Computed values

Q: What does LAK on r²SCAN geometries give for an O atom (bonded to 3 In and 1 Ga; 3.16 Å from the defect) at an O vacancy (charge 0; the missing O was bonded to 3 In and 1 Ga; nearest metals In at 1.7 Å, Ga at 1.7 Å, In at 2.6 Å, In at 2.8 Å and In at 3.5 Å) in amorphous In-Ga-Zn-O (In:Ga:Zn = 3:1:1) (remark: such values missed their lab check; a learned potential made the glass)?
A: The quadrupole coupling C_Q of ¹⁷O is -3.81 MHz.

Task: estimate the PBE0-D3(BJ)//ωB97X-D3(BJ) result for the gas-phase dissociative electron attachment e⁻ + MoOFCl → MoFCl⁻ + O (remark: not checked against measurements).
Answer: thermochemical threshold energy at 0 K 4.60 eV

Q: What does GGA-PBEsol give for interstitial C at the asymmetric 53° (12 -10 -2 3)/(-4 -6 10 13) grain boundary in hcp Ru (site ranked 90 of 123 from the most stable by a learned potential, 0.77 solute atoms per nm²) (remark: not checked against measurements)?
A: The segregation energy from its most stable site in bulk Ru (negative if bound) is -0.15 eV.

Task: estimate the transition-state theory on rev-vdW-DF2//r²SCAN+rVV10 result for the reaction Mo(NtBu)2(NMe2)2 → Mo(NtBu)2(NMe2)* + NMe2* (Mo(NtBu)2(NMe2)2 = bis(tert-butylimido)bis(dimethylamido)molybdenum) at a full inhibitor layer of acetylacetone (enol) (bound by Hacac → C5H7O2* + ½ H2; 3.3 per nm²) on clean (110) surface of molybdenum (1.54 nm² cell, gas at 10 Pa) (remark: not checked against measurements; from a constrained structure, not a true saddle; with estimated vibrations).
Answer: log10 of the rate constant of the reaction from the adsorbed state in s⁻¹ (250 °C) -44.1

Q: What does HSE06 on r²SCAN+rVV10 geometries give for B_Ga at the 180° domain wall parallel to (21-30) in hexagonal wurtzite GaN (an IDB* with a kink every 2½ cells, whose step moves those kinks, charge 0, one defect per 87 Å² of wall) (remark: not checked against measurements)?
A: The binding energy to the wall (positive if they attract) is 0.282 eV and the size of its energy difference between the two domains is 0.000 eV.

Task: estimate the LAK on r²SCAN geometries result for an O atom (bonded to 1 In, 1 Ga and 1 Zn at 1.84 to 2.11 Å) in low-density a-InGaZnO4 model with ρ = 5.24 g·cm⁻³ (defect-free, quenched sample 4) (remark: such values missed their lab check; a learned potential made the glass).
Answer: quadrupole coupling C_Q of ¹⁷O 5.35 MHz

Q: What does r²SCAN (VASP) give for substitutional V on the Si site at the (5,3) triple Shockley stacking fault on the (0001) plane in silicon carbide (P63mc, hexagonal) (4H polytype, Zhdanov numbers counted towards the Si face, charge +1, relative to its cubic site in the bulk on the polar fault's lower-energy side) (remark: not checked against measurements; uncertain by about 0.01 eV from the potential step across the fault)?
A: The site energy (0.9 Å from the fault's middle towards the anion face, in cubic stacking) is 0.141 eV, the site energy (1.6 Å from the fault's middle towards the cation face, in hexagonal stacking) is 0.189 eV, the site energy (3.5 Å from the fault's middle towards the anion face, in cubic stacking) is 0.082 eV, the site energy (4.1 Å from the fault's middle towards the cation face, in cubic stacking) is 0.196 eV and the site energy (14.2 Å from the fault's middle towards the cation face, in hexagonal stacking) is 0.266 eV.

Q: What does ωB97M-V//ωB97X-D3(BJ) give for gaseous LuMe3 (name: trimethyllutetium) (remark: not checked against measurements)?
A: The vertical ionization energy is 8.64 eV, the adiabatic ionization energy is 8.04 eV, the vertical electron affinity is 0.49 eV, the adiabatic electron affinity is 0.66 eV and the anion vertical detachment energy is 0.74 eV.

Q: What does r²SCAN give for interstitial O in non-crystalline In-Zn oxide of metal ratio In:Zn = 1:1 (charge -2, as an oxide ion, with O bonded to Zn at 1.98 Å, In at 2.02 Å, In at 2.19 Å) (remark: a learned potential made the glass)?
A: The highest harmonic wavenumber of the defect's atoms, with the host held is 632 cm-1 and the Bader charge of that O is -1.27 e.

Q: What does DD-RSH-CAM give for the Cr_i defect in cubic boron arsenide (F-43m, cubic) (remark: a lower state may be missing; less sure for a partly filled d or f shell; this method missed its lab check)?
A: The transition level above valence band (+1/0) is 1.42 eV and the transition level below conduction band (+1/0) is 0.37 eV.

Task: estimate the transition-state theory on ωB97M-V//r²SCAN+rVV10 result for the reaction [C2H3O2]* + Ru(cymene)(chd) → [C2H3O2]Ru(cymene)* + chd (Ru(cymene)(chd) = (1,3-cyclohexadiene)(p-cymene)ruthenium) at a full inhibitor layer of acetic acid (bound by AcOH + NH2* → C2H3O2* + NH3; 4.3 per nm²), less one molecule per cell, on amorphous Si3N4 with surface densities of 4.3 NH2 and 4.3 NH per nm² (1.16 nm² cell, gas at 10 Pa) (remark: not checked against measurements; from a constrained structure, not a true saddle; its edge-sharing tetrahedra may be unusually reactive; one patch of a glass that a learned potential made; the slab has a lower form; the true top may be higher; with estimated vibrations).
Answer: log10 of the net rate per site in s⁻¹, ignoring competing reactions (150 °C) -27.8, log10 of the net rate per site in s⁻¹, ignoring competing reactions (250 °C) -22.7 and log10 of the net rate per site in s⁻¹, ignoring competing reactions (350 °C) -19.1

Q: What does r²SCAN+rVV10 give for AlMe2Cl adsorbed on bare hexagonal La2O3(0001) (coverage 0.83 per nm², intact) (remark: not checked against measurements)?
A: The adsorption energy (against half a free [AlMe2Cl]2 molecule) is -2.15 eV.

Task: estimate the RPBE//rev-vdW-DF2 result for the C2H5 + O → C2H4 + OH reaction with all species adsorbed on Rh(111).
Answer: activation barrier from the separately adsorbed reactants 1.26 eV

Q: What does ωB97M-V//ωB97X-D3(BJ) give for the gas-phase dissociation HBr⁻ (in loosely held pieces) → Br + H⁻ (remark: not checked against measurements; the ion is at best metastable)?
A: The dissociation energy at 0 K is 2.64 eV.

Task: estimate the r²SCAN+rVV10 result for Mg-doped tetragonal (P42/nmc) Hf0.5Zr0.5O2 with Mg on 3.12% of cation sites and compensating vacancies on 1.56% of O sites (clamped to the polar phase's (111) plane at -1% biaxial strain, in its own lowest orientation, one quasi-random Zr16Hf15MgO63 cell) (remark: the tetragonal cell is distorted, and is tetragonal only on average).
Answer: mean Born effective charge of Mg 2.27 e, mean Born effective charge of Hf 5.23 e, mean Born effective charge of Zr 5.36 e and mean Born effective charge of O -2.64 e

Task: estimate the DD-RSH-CAM result for the Au_i defect in alpha-alumina (R-3c, rhombohedral) (remark: a lower state may be missing; spin-orbit coupling matters here, and is left out; the carriers may be the host's own; less sure for a partly filled d or f shell; the host's gap may be too wide; the guest may have taken a host atom's site; this method missed its lab check).
Answer: transition level above valence band (+1/-1) 7.38 eV and transition level below conduction band (+1/-1) 2.60 eV

Q: What does r²SCAN give for an In atom (bonded to 4 O and 1 H; to 5 O without the defect; 1.86 Å from the defect) at an O vacancy holding one H (charge +1; as H on metal; the missing O was bonded to 1 In and 2 Ga; nearest metals Ga at 2.1 Å, In at 2.3 Å, Ga at 2.7 Å, Ga at 3.3 Å and In at 3.5 Å) in indium gallium oxide (amorphous, 3 In per 1 Ga) (remark: such values missed their lab check, which had only other elements; a learned potential made the glass)?
A: The quadrupole coupling C_Q of ¹¹⁵In is -242 MHz and the field-gradient asymmetry η is 0.34.

Q: What does transition-state theory on optB88-vdW//r²SCAN+rVV10 give for the reaction N-H* + hexyne → N-(hexyne·H)* (hexyne = 3-hexyne) on AlN(0001) with θ(NH2) = 0.75 and θ(NH3) = 0.25 per top-layer Al atom (1.00 nm² cell, gas at 10 Pa) (remark: r2SCAN+rVV10 missed its lab check on sticking probabilities; a higher saddle may lie on the way; a lower path may exist; the polar slab has an unscreened field)?
A: The Arrhenius activation energy of the reaction from the adsorbed state (250 °C) is 1.84 eV, the log10 of the rate constant of the reaction from the adsorbed state in s⁻¹ (250 °C) is -6.4, the log10 of the reverse rate constant in s⁻¹ (250 °C) is -2.1 and the log10 of the forward rate per site in s⁻¹, ignoring the reverse reaction (250 °C) is -13.4.

Q: What does ωB97M-V//r²SCAN+rVV10 give for tricarbonyl(1,3-cyclohexadiene)ruthenium adsorbed on a full inhibitor layer of acetic acid (bound by AcOH + OH* → C2H3O2* + H2O; 0.7 per nm²) on model SiOCH: methylated a-SiO2, 2.8 Si-CH3 nm⁻², 1.4 OH nm⁻² (1.45 nm² cell) (remark: not checked against measurements; one patch of a glass that a learned potential made; the slab may have a lower form)?
A: The molecular adsorption energy (negative if bound) is -0.63 eV.

Q: What does ωB97X-D3(BJ) give for the gas-phase reaction MoOF4 + HOSiH2OSiH2OH → MoO(OSiH2OSiH2OH)F3 + HF (second reactant: a molecular model of a pair of neighbouring silanols; surface modeled: silica)?
A: The activation entropy at 298 K and 1 bar (from separated reactants, singlet path) is -192.7 J/(mol K) and the zero-point contribution to the activation enthalpy (from separated reactants, singlet path) is -3.6 kJ/mol.

Task: estimate the r²SCAN+rVV10 result for vacancy-compensated Gd-doped Pca2₁ Hf0.5Zr0.5O2, Gd on 12.5% of cation sites and vacancies on 3.12% of O sites ((111) film at 0% biaxial strain, one quasi-random Hf14Zr14Gd4O62 cell) (remark: not checked against measurements; 4f levels left out).
Answer: calculated band gap (counting any defect levels) 4.14 eV

Task: estimate the DD-RSH-CAM result for the Ru_Ga defect in gallium phosphide.
Answer: zero phonon line (hole capture at charge -1) 1.45 eV, relaxation energy (hole capture at charge -1) 0.29 eV, mean phonon energy (hole capture at charge -1) 28 meV, lower bound on the Huang Rhys factor (hole capture at charge -1) 10.6, classical barrier to nonradiative capture (hole capture at charge -1) 1.14 eV and emission peak if radiative (hole capture at charge -1) 1.16 eV

Q: What does optB88-vdW//r²SCAN+rVV10 give for the reaction C4H12NSi* + H2O → C4H13NOSi + H* at a full inhibitor layer of bis(dimethylamino)dimethylsilane (bound by SiMe2(NMe2)2 → SiC4H12N* + C2H6N*; 1.1 per nm²) on bare TiN(100) (1.78 nm² cell) (remark: r2SCAN+rVV10 missed its lab check on layers' densities and losses)?
A: The reaction energy (from the separated reactants to the separated products) is 1.06 eV.

Task: estimate the ωB97M-V result for the gas-phase reaction Hf(MeCp)Et3 → Hf(MeCp)HEt2 + C2H4 (remark: not checked against measurements; the saddle lies below the separated products).
Answer: activation enthalpy at 298 K (one step) 107.1 kJ/mol, Gibbs energy of activation at 298 K and 1 bar (one step) 120 kJ/mol, Gibbs energy of activation at 500 K and 1 bar (one step) 125 kJ/mol, Gibbs energy of activation at 700 K and 1 bar (one step) 129 kJ/mol and activation entropy at 298 K and 1 bar (one step) -42 J/(mol K)